## KLi2BP2 (I4/mmm)
DFT (PBEsol) results
hole effective mass (harmonic mean over directions): 0.471 m0
arithmetic mean of the Voigt and Reuss shear moduli: 9.65 GPa
E_VRH: 26.25 GPa
second-order elastic constant C11: 57.31 GPa
second-order elastic constant C12: 9.22 GPa

## In4P2AsSb (I-4)
r2SCAN meta-GGA results
hole effective mass (harmonic mean over directions): 0.086 m0
arithmetic mean of the Voigt and Reuss shear moduli: 29.65 GPa
E_VRH: 76.01 GPa
second-order elastic constant C11: 84.25 GPa
second-order elastic constant C12: 44.82 GPa

## SnSr2Se3 (P-3m1)
MS0 results
hole effective mass (harmonic mean over directions): 0.545 m0

## Al3Hg3Sb3SO2 (Cm)
DFT (PBEsol) results
remark: doubtful
hole effective mass (harmonic mean over directions): 0.261 m0

## ScHg2AgSe4 (I-42m)
SOGGA results
hole effective mass (harmonic mean over directions): 1.441 m0

## CdAgLaAs2 (P3m1)
DFT (PBEsol) results
hole effective mass (harmonic mean over directions): 0.148 m0
arithmetic mean of the Voigt and Reuss shear moduli: 28.13 GPa
E_VRH: 74.86 GPa
second-order elastic constant C11: 134.3 GPa
second-order elastic constant C12: 47.12 GPa

## Zn3Mg2S4Se (R3m)
r2SCAN+SOC results
hole effective mass (harmonic mean over directions): 0.441 m0

## Al2GaInSb4 (Pmm2)
vdW-DF-cx results
hole effective mass (harmonic mean over directions): 0.085 m0

## Zn2CdS3 (P3m1), biaxial ε_∥ = +2.4%, (11-20) plane
DFT (PBEsol) results
hole effective mass (harmonic mean over directions): 0.388 m0
strain energy E_s: 8.833 meV/atom
average in-plane stress (tensile positive): 2.959 GPa

## PbAuAgO2 (C2/c)
r2SCAN meta-GGA results
hole effective mass (harmonic mean over directions): 0.573 m0

## KLaSe2 (P63/mmc)
DFT-LDA results
hole effective mass (harmonic mean over directions): 0.967 m0

## K4H4TeSSe2 (Cm)
optB88-vdW results
hole effective mass (harmonic mean over directions): 0.826 m0

## SrGe2Br6 (C2/m)
rVV10 results
hole effective mass (harmonic mean over directions): 1.148 m0

## Sb2OSSe (C2/m)
BEEF-vdW results
remark: doubtful
hole effective mass (harmonic mean over directions): 0.760 m0

## PdRbCsH4 (Pmmm)
r2SCAN meta-GGA results
remark: doubtful
hole effective mass (harmonic mean over directions): 0.967 m0

## Zr2SrBaO6 (R3)
r2SCAN+D3(BJ) results
remark: doubtful
hole effective mass (harmonic mean over directions): 3.086 m0